Simulation summary

r²SCAN+U run on magnesium manganese fluoride (MgMnF6) (R-3) finished: mean atomic volume = 11.7 Å3/atom
r²SCAN run on Ba2AuSn16 intermetallic (R-3m) finished: mean atomic volume = 36.7 Å3/atom